{"compound": "C on N's site near the interface of Al2O3 on GaN(0001)", "system": "1.5 Å into the GaN from interface 1, the Ga face, (0001), of GaN against Al2O3", "method": "TASK", "remark": "one site in one model; a metastable level in HSE06; includes a wider rearrangement of the stack; its depth differs with its charge; the same calculation in HSE06 missed its lab check", "(+3/+2) charge transition level above the VBM of GaN [eV]": 0.42}
{"compound": "near-interfacial nitrogen vacancy in the SiO2/GaN(1-100) system", "system": "0.5 Å into the GaN from interface 1", "method": "HISS", "remark": "one site in one model; a metastable level in HSE06; the defect moves or rebonds away from this site; includes a wider rearrangement of the stack; the same calculation in HSE06 missed its lab check", "(+3/+2) charge transition level above the VBM of GaN [eV]": 2.54}
{"compound": "nitrogen-vacancy–hydrogen complex near the interface of HfO2-capped GaN(0001)", "system": "1.5 Å into the GaN from interface 1, the Ga face, (0001), of GaN against HfO2", "method": "HSE06 hybrid DFT", "remark": "one site in one model; one charge is only metastable; the passivant doesn't stay bonded at the defect; includes a wider rearrangement of the stack; its depth differs with its charge; this method missed its lab check", "(+2/+1) charge transition level above the VBM of GaN [eV]": 3.56}
{"compound": "O on N's site with added H near the interface of Si3N4 on the polar faces of GaN", "system": "6.0 Å into the GaN from interface 2, the N face, (000-1), of GaN against Si3N4", "method": "HISS", "remark": "one site in one model; a metastable level in HSE06; the same calculation in HSE06 missed its lab check", "(+1/0) charge transition level above the VBM of GaN [eV]": 1.68}
{"compound": "near-interfacial oxygen vacancy in the Al2SiO5/GaN(0001) system", "system": "3.7 Å into the amorphous Al2SiO5 from interface 2, the N face, (000-1), of GaN against Al2SiO5, at a site bonded to 1 Al + 1 Si", "method": "r2SCAN meta-GGA", "remark": "one site in one model; a metastable level in HSE06; includes a wider rearrangement of the stack; not converged with the cell's size; the same calculation in HSE06 missed its lab check", "(+1/0) charge transition level above the VBM of GaN [eV]": 2.26}
{"compound": "near-interface Ga vacancy in a pseudomorphic Al0.5Ga0.5N/GaN(0001) heterostructure", "system": "4.2 Å into the GaN from interface 2, the N face, (000-1), of GaN against Al0.5Ga0.5N, at a site bonded to 4 N", "method": "r2SCAN meta-GGA", "remark": "one site in one model; one charge is only metastable; the defect moves or rebonds away from this site; a broken-symmetry spin state; the same calculation in HSE06 missed its lab check", "(+2/+1) charge transition level above the VBM of GaN [eV]": -0.06}
{"compound": "O on N's site with added H near the interface of pseudomorphic Al0.25Ga0.75N on GaN(0001)", "system": "4.2 Å into the GaN from interface 1, the Ga face, (0001), of GaN against Al0.25Ga0.75N", "method": "r2SCAN meta-GGA", "remark": "one site in one model; one charge is only metastable; the passivant doesn't stay bonded at the defect; the same calculation in HSE06 missed its lab check", "(+2/+1) charge transition level above the VBM of GaN [eV]": 2.63}